Simulation summary

Cs2O5Se2 in P1 by HSE06 → calculated widest gap near the Fermi level 5.149 eV, calculated gap between filled and empty levels 5.149 eV
monocalcium aluminate (CaAl2O4) in P2_1/m by evGW@r²SCAN → calculated widest gap near the Fermi level 8.218 eV, calculated gap between filled and empty levels 8.218 eV